{"formula": "aqueous [FeCl6]³⁻", "case": "octahedral, sextet", "xc": "ωB97M-V/SMD//B3LYP-D4 with 12 explicit outer waters", "total intrinsic atomic orbital charge on the outer waters [e]": -0.61}
{"formula": "monoclinic HfO2", "sg": "P2_1/c", "case": "lanthanum–hydrogen defect pair (La_Hf–H_i), charge +1, spin 1/2, about C1 symmetry, nucleus: La with 7 O at 2.28 to 2.45 Å and 1 H at 2.85 Å, part of the defect, 2.34 Å from the atom with the most spin", "xc": "r2SCAN on HSE06 geometries", "net spin on the atom (in its Voronoi cell) [electrons]": 0.026}
{"formula": "fluorinated (-111) surface of monoclinic ZrO2 with 18.0 F atoms per nm²", "case": "reaction Zr* + 4 F* + 2 pyridine(g) → Zr vacancy + ZrF4(py)2(g) (py = pyridine) at a top Zr atom (originally bonded to already come out onto the surface, 6.4 Å from its site, and has 6 F), in a rebuilt form of the surface, 1.33 nm² cell", "xc": "HSE06-D3(BJ)//r2SCAN+rVV10", "remark": "not checked against measurements; the surface has many rebuilt forms, and lower ones may exist; the surface is metastable, as it has a lower form", "overall reaction energy per atom removed [eV]": 0.44}
{"formula": "CuAl2", "sg": "I4/mcm", "case": "substrate-free layer, 0.57 nm thick, parallel to the (110) plane, 5 atomic layers, both faces Al-terminated and cut 1.35 Å above the next Al layer, with 4.9 N atoms/nm² adsorbed in an ordered layer on the top face, 300 K, current along [1-1-1]", "xc": "DFT-r2SCAN", "remark": "not checked against measurements", "ballistic conductance per width [G₀/nm]": 5.67, "ballistic conductance per cross-sectional area [×10¹⁵ S/m²]": 0.778, "ratio to the bulk's ballistic conductance per area": 0.814, "ratio to the bulk's conductivity (at the same constant relaxation time)": 0.477, "ratio to the clean film's ballistic conductance (along the same crystal direction)": 0.734}
{"formula": "the reaction AlHI2* → AlI2* + H* on Al/Ni-terminated NiAl(110)", "xc": "optB88-vdW//rev-vdW-DF2", "remark": "this method puts whole depositions too far uphill", "reaction energy (each species adsorbed separately) [eV]": -0.10}
{"formula": "gaseous V(OiPr)", "case": "name: isopropoxovanadium", "xc": "ωB97M-V//ωB97X-D3(BJ)", "ground-state spin multiplicity": 5}
{"formula": "ion-pair dissociation channel e⁻ + SnH2I → SnH2⁺ + I⁻ + e⁻ (gas phase, cation as loosely bound fragments)", "xc": "r2SCAN-D4//ωB97X-D3(BJ)", "remark": "not checked against measurements", "thermochemical threshold energy at 0 K [eV]": 6.73}
{"formula": "Cu", "sg": "Fm-3m", "case": "Hf solute substituting for Cu at the edge dislocation with Burgers vector 1/2⟨110⟩, Burgers vector 1/2⟨110⟩, line along ⟨112⟩, glide plane (111), one defect per 8.7 Å of line", "xc": "DFT-PBEsol", "distance from Hf to its nearest atom (at the core) [Å]": 2.57, "Löwdin charge of Hf (at the core) [e]": -0.60, "distance of its best site from the core's centre [Å]": 4.3, "excess Voronoi volume of its best site in the clean core [%]": 5.9}